Computed values

- single-layer WSSe (S side down) in contact with Nb$_2$CS$_2$: r2SCAN+rVV10 with HSE06 band edges (remark: this method failed a lab check: a barrier's change between two contacts, against spectra) n-type Schottky barrier 1.49 eV, p-type Schottky barrier 0.441 eV
- P63/mmc Zr(0001) on Fm-3m BaF2(111): r2SCAN+rVV10 smallest cross-interface atomic separation 2.24 Å, interface dipole barrier 2.72 eV
- film of CsAu(110) [Pm-3m] on CuGaS$_2$(110) [I-42d]: r2SCAN+rVV10 W$_{sep}$ 0.907 J/m2, smallest cross-interface atomic separation 2.44 Å, interface dipole barrier -2.95 eV
- film of Sb$_2$S$_3$(100) [Pnma] on ZnO(11-20) [P6$_3$mc]: r2SCAN+rVV10 W$_{sep}$ 0.768 J/m2, smallest cross-interface atomic separation 2.08 Å, interface dipole barrier 0.374 eV
- film of ScTaO$_4$(010) [P2/c] on Bi$_2$Se$_3$(0001) [R-3m]: r2SCAN+rVV10 W$_{sep}$ 0.318 J/m2, smallest cross-interface atomic separation 3.00 Å, interface dipole barrier 0.196 eV
- Fm-3m TiN(100) on P4/nmm BaHBr(001): r2SCAN+rVV10 with HSE06 band edges (remark: this method failed a lab check: a barrier's change between two metals on one substrate) n-type Schottky barrier 0.661 eV, p-type Schottky barrier 3.42 eV
- CaF$_2$(110) [Fm-3m] covered by CaTiO$_3$(001) [Pnma]: r2SCAN+rVV10 with HSE06 band edges VBO (CaTiO$_3$ − CaF$_2$) 2.15 eV, CBO (CaTiO$_3$ − CaF$_2$) -3.41 eV
- 1L-SnSb$_2$Te$_4$/1L-PtSeTe: HSE06 with r2SCAN's spin-orbit shift calculated band gap of PtSeTe 1.13 eV, calculated band gap of SnSb$_2$Te$_4$ 0.585 eV